First-principles data

Q: What does r²SCAN+rVV10 give for polar orthorhombic (Pca21) ZrO2 with Y on 6.25% of the cation sites and F on 3.12% of the anion sites (stress-free, one quasi-random Zr30Y2O62F2 cell)?
A: The effective coordination number of F is 3.0 and the mean bond length of F is 2.221 Å.